First-principles data

- Cu1 Ga2 Rh1 (I-4m2, No. 119), on the lattice of CoCuGa2: HSE (remark: without LO-TO splitting) maximum zone-center phonon frequency (no LO-TO splitting) 258 cm⁻¹
- Ba2 Er1 O6 P1 (Fm-3m, No. 225), +1.6% uniaxial strain along [110]: GGA-PBEsol net magnetic moment μ 0.30 μB/atom
- Si1 Y1 Zn1 (I4$_1$md, No. 109), on the lattice of LaZnSi: GGA-PBEsol D(E) averaged from about 0.2 eV below to about 0.2 eV above E$_F$ 0.446 states/eV per atom, unscreened plasma energy averaged over polarisation directions 3.941 eV, in-plane Drude plasma frequency 3.947 eV, intraband plasma energy for polarisation parallel to the c axis 3.927 eV, ρ$_{0λ}$ averaged over transport directions 17.82 10⁻¹⁶ Ω m², resistivity–mean free path product in the basal plane 17.64 10⁻¹⁶ Ω m²
- ordered K$_{0.5}$Na$_{0.5}$TaO$_3$ (Fm-3m, No. 225), -4.5% biaxial strain in the (001) plane, other dimensions held: mBJ computed VBM–CBM gap 3.91 eV
- Pb2 Pt1 S6 (C2/m, No. 12): revPBE0+SOC computed VBM–CBM gap 0.76 eV
- S2 Se4 Zr3 (P-3m1, No. 164), on the lattice of Pt3S2Se4: HSE06+D3(BJ) (remark: doubtful: it relaxed to a cell whose proportions differ from the given one's by over 8%) computed VBM–CBM gap 0.00 eV
- ordered AuIn$_{0.5}$Ga$_{0.5}$O$_2$ (Pnnm, No. 58): r²SCAN computed direct gap E$_g$,dir 0.277 eV
- Ga2 S2 Se1 (I4$_1$md, No. 109): PET-OMAD-S+D3(BJ) (machine-learned potential) directionally averaged lattice thermal conductivity κ$_L$ at 300 K 2.686 W m⁻¹ K⁻¹, lattice thermal conductivity κ$_⊥$ (normal to c) at 300 K 2.547 W m⁻¹ K⁻¹, lattice thermal conductivity in the c direction at 300 K 2.965 W m⁻¹ K⁻¹, directionally averaged lattice thermal conductivity at 300 K without isotope scattering 2.719 W m⁻¹ K⁻¹